DFT results

According to harmonic transition-state theory on RPBE//rev-vdW-DF2, CCHCHC(CC)CC(ads) → CCHCHCCC(ads) + C2(ads) on Ru(10-11) (remark: the barrier may be far too high, as the path may not begin at the reactant's lowest pose) has a log10 of the forward rate constant in s⁻¹ (200 °C) of 2.8, a log10 of the forward rate constant in s⁻¹ (300 °C) of 4.7, a log10 of the forward rate constant in s⁻¹ (400 °C) of 6.1 and a log10 of the backward rate constant in s⁻¹ (300 °C, per site at unit coverages) of 0.3. According to harmonic transition-state theory on r²SCAN+rVV10//rev-vdW-DF2, SiHF<sub>3</sub>* dissociation to SiF<sub>3</sub>* + H* at the (110) surface of molybdenum (remark: the same calculation in rev-vdW-DF2 missed its lab check on barriers; it probably has a faster way to split; no saddle, as the path falls straight to the products) has a log10 of the forward rate constant in s⁻¹ (200 °C) of 12.1, a log10 of the forward rate constant in s⁻¹ (300 °C) of 12.1, a log10 of the forward rate constant in s⁻¹ (400 °C) of 12.2, a log10 of the backward rate constant in s⁻¹ (300 °C, per site at unit coverages) of -2.6 and a log10 of the reaction probability per collision from the gas (300 °C) of -0.5. At the harmonic transition-state theory on RPBE//rev-vdW-DF2 level, the reaction Rh(EtCp)(chd)* → Rh(cyclo[C(CHCH3)CHCHCHCH])(chd)* + H* on Rh(211) (chd: 1,3-cyclohexadiene) shows a log10 of the forward rate constant in s⁻¹ (200 °C) of 5.2, a log10 of the forward rate constant in s⁻¹ (300 °C) of 6.6, a log10 of the forward rate constant in s⁻¹ (400 °C) of 7.6, a log10 of the backward rate constant in s⁻¹ (300 °C, per site at unit coverages) of -4.6 and a log10 of the reaction probability per collision from the gas (300 °C) of -7.5.